We ran rev-vdW-DF2 on the reaction cyclo[CH(SiH)CHCHCHCH]* → cyclo[CH(Si)CHCHCHCH]* + H* on Si-terminated CoSi2(111) and found that its TS Si···H distance (bond cleavage) is 2.74 Å, its magnitude of the imaginary frequency at the transition state in the rigid-slab approximation is 53 cm⁻¹, its net adsorbate charge at the transition state from Bader analysis is -0.57 e and its zero-point vibrational energy correction to the forward reaction barrier is -0.07 eV.
We ran rev-vdW-DF2 on the bond-breaking step that turns adsorbed SiH2F into adsorbed SiHF plus hydrogen adatom on Ni/Si-terminated NiSi(111) and found that its TS Si···H distance (bond cleavage) is 2.13 Å, its magnitude of the imaginary frequency at the transition state in the rigid-slab approximation is 669 cm⁻¹, its net adsorbate charge at the transition state from Bader analysis is -0.02 e and its zero-point vibrational energy correction to the forward reaction barrier is -0.07 eV.
We ran rev-vdW-DF2 on SiH3N(CH3)2* → SiH2N(CH3)2* + H* on W(110) (remark: it probably has a faster way to split) and found that its TS Si···H distance (bond cleavage) is 2.05 Å, its magnitude of the imaginary frequency at the transition state in the rigid-slab approximation is 541 cm⁻¹, its net adsorbate charge at the transition state from Bader analysis is -0.65 e and its zero-point vibrational energy correction to the forward reaction barrier is -0.05 eV.
When loss of hydrogen to the surface, cyclo[CH(SiH3)CHCHCHCH]* → cyclo[CH(SiH2)CHCHCHCH]* + H*, on Si-terminated C54-TiSi2(111) is calculated with rev-vdW-DF2, the TS Si···H distance (bond cleavage) is 1.75 Å, the magnitude of the imaginary frequency at the transition state in the rigid-slab approximation is 46 cm⁻¹, the net adsorbate charge at the transition state from Bader analysis is -0.33 e and the zero-point vibrational energy correction to the forward reaction barrier is -0.04 eV.